First-principles data

* Sc₂Hf₃ZrZn₆ (I4mm, tetragonal): HSE06 average DOS within approximately ±0.4 eV of the Fermi level 0.471 states/eV per atom, enthalpy of mixing ΔH_mix from the P4/mmm end members ScZr₂Zn₃ and ScHf₂Zn₃ -0.592 meV per atom
* Fe5CoGe6 (P2/m), neutral Ge vacancy (next to 2 Co and 4 Fe), 24-atom cell: r²SCAN average DOS within approximately ±0.4 eV of the Fermi level 0.592 states/eV per atom, spin polarization near the Fermi level -16.70 %, total spin magnetic moment of the cell 24.11 μ_B, maximum site-projected spin moment 2.475 μ_B
* L12 Pt3Ag (Pm-3m): MN15-L average DOS within approximately ±0.4 eV of the Fermi level 0.784 states/eV per atom
* ZrTiSn₂S₈ (P2/m, monoclinic), Br substituting for S (next to 2 Sn and 1 Ti), 1 in 16: r²SCAN average DOS within approximately ±0.4 eV of the Fermi level 0.152 states/eV per atom
* Hf₃PtS₄Te₄ (P2/m, monoclinic), neutral S self-interstitial, 24-atom cell: r²SCAN+SOC average DOS within approximately ±0.4 eV of the Fermi level 0.231 states/eV per atom
* CaAg6Ga4 (P-6m2): PBEsol average DOS within approximately ±0.4 eV of the Fermi level 0.360 states/eV per atom
* Hf₄InN₃ (P6₃/mmc, hexagonal), O substituting for N (site 2 of 2), 1 in 18: PBEsol average DOS within approximately ±0.4 eV of the Fermi level 0.280 states/eV per atom
* Ca₄MgSn₃ (C2/c, monoclinic), neutral interstitial N atom, 32-atom cell: r²SCAN average DOS within approximately ±0.4 eV of the Fermi level 0.541 states/eV per atom
* Hf₂STe₃ (C2/m, monoclinic): r²SCAN+D3(BJ) average DOS within approximately ±0.4 eV of the Fermi level 0.176 states/eV per atom
* Ag₅Al₇ (P2/m, monoclinic), Sn substituting for Al (next to 7 Ag and 5 Al), 1 in 14: PBEsol average DOS within approximately ±0.4 eV of the Fermi level 0.324 states/eV per atom
* Ti₆Ga₂N (P4/mmm, tetragonal), neutral Ga on the Ti site (14-fold site), 36-atom cell: r²SCAN average DOS within approximately ±0.4 eV of the Fermi level 0.961 states/eV per atom
* Ba₂PtCuSb₂ (P6̄m2, hexagonal), Sn substituting for Sb (next to 3 Pt), 1 in 8: HISS average DOS within approximately ±0.4 eV of the Fermi level 0.280 states/eV per atom
* Ti₃IrRhIn₃ (P3, trigonal), Co substituting for Rh, 1 in 6: HSE06 average DOS within approximately ±0.4 eV of the Fermi level 0.298 states/eV per atom
* Y₃MnAl₃Ge₂ (P6̄2m, hexagonal), neutral missing Y atom, 27-atom cell: PBEsol (remark: not the ground state) average DOS within approximately ±0.4 eV of the Fermi level 0.500 states/eV per atom, spin polarization near the Fermi level -45.68 %, maximum site-projected spin moment 2.814 μ_B
* Mo₉NiSi₆ (C2, monoclinic), neutral Si on the Mo site (15-fold site), 32-atom cell: PBEsol average DOS within approximately ±0.4 eV of the Fermi level 0.620 states/eV per atom
* YFeC (P42/mmc), neutral Y vacancy, 24-atom cell: TM average DOS within approximately ±0.4 eV of the Fermi level 0.630 states/eV per atom, spin polarization near the Fermi level -34.15 %, total spin magnetic moment of the cell 12.79 μ_B, maximum site-projected spin moment 2.269 μ_B
* Pt₇Ag₆ (R3̄m, rhombohedral), neutral missing Ag atom (16-fold site), 52-atom cell: PBEsol average DOS within approximately ±0.4 eV of the Fermi level 0.519 states/eV per atom
* Fe₂CuAl₂Ga (I4/mmm, tetragonal): PBEsol average DOS within approximately ±0.4 eV of the Fermi level 0.833 states/eV per atom, spin polarization near the Fermi level -12.11 %, maximum site-projected spin moment 0.151 μ_B, enthalpy of mixing ΔH_mix from the P4/mmm end members Fe₂CuAl₃ and Fe₂CuGa₃ -2.284 meV per atom
* Rh6Ni5Pt3 (Amm2): PBEsol average DOS within approximately ±0.4 eV of the Fermi level 1.571 states/eV per atom, spin polarization near the Fermi level -10.71 %, maximum site-projected spin moment 0.650 μ_B, enthalpy of mixing ΔH_mix from the I4/mmm end members Rh₃Ni₄ and Rh₃Pt₄ -31.56 meV per atom
* AgCuAl₃ (I4mm, tetragonal), neutral Cu on the Ag site, 45-atom cell: HSE06 (remark: doubtful) average DOS within approximately ±0.4 eV of the Fermi level 0.277 states/eV per atom
* Ba₂AuTe₂F₂ (P4̄m2, tetragonal), neutral missing F atom (site 1 of 2), 28-atom cell: HSE12 average DOS within approximately ±0.4 eV of the Fermi level 0.350 states/eV per atom
* Zr4AlC2Sb (P-6m2), neutral Zr-on-Sb antisite, 32-atom cell: BEEF-vdW average DOS within approximately ±0.4 eV of the Fermi level 0.514 states/eV per atom
* Mn2Pd4InSn (R-3m), neutral Sn-on-Mn antisite, 32-atom cell: r²SCAN average DOS within approximately ±0.4 eV of the Fermi level 0.362 states/eV per atom, spin polarization near the Fermi level -18.94 %, total spin magnetic moment of the cell 30.06 μ_B, maximum site-projected spin moment 4.125 μ_B
* CaCuSn (Pnma, orthorhombic), As substituting for Sn, 1 in 8: HSE06 average DOS within approximately ±0.4 eV of the Fermi level 0.330 states/eV per atom
* BaBi₄O₆Br₂ (I4/mmm, tetragonal): PBEsol+D3(BJ) (remark: doubtful) average DOS within approximately ±0.4 eV of the Fermi level 0.182 states/eV per atom
* Ca₃Cu₂Mn₂Sb₄ (P3̄m1, trigonal), neutral Sb self-interstitial, 33-atom cell: HSE06 average DOS within approximately ±0.4 eV of the Fermi level 0.159 states/eV per atom, spin polarization near the Fermi level 6.29 %, total spin magnetic moment of the cell 1.408 μ_B, maximum site-projected spin moment 4.259 μ_B
* Y₄TeSe₂ (R3̄m, rhombohedral): OFR2 average DOS within approximately ±0.4 eV of the Fermi level 0.619 states/eV per atom
* Zr₃Ti₃GaSb₂ (P6̄2m, hexagonal): LDA average DOS within approximately ±0.4 eV of the Fermi level 0.644 states/eV per atom
* MoRuCoAl₉ (P1, triclinic): PBEsol average DOS within approximately ±0.4 eV of the Fermi level 0.385 states/eV per atom, spin polarization near the Fermi level -32.86 %, maximum site-projected spin moment 0.942 μ_B
* BaCaMg (I4mm, tetragonal): r²SCAN+SOC average DOS within approximately ±0.4 eV of the Fermi level 1.032 states/eV per atom
* A15 Nb3Al (Pm-3n), Ru substituting for Nb, 1 in 24: PBEsol average DOS within approximately ±0.4 eV of the Fermi level 1.159 states/eV per atom
* Sn₇Ge₃Si₄ (Cm, monoclinic): MS0 average DOS within approximately ±0.4 eV of the Fermi level 0.134 states/eV per atom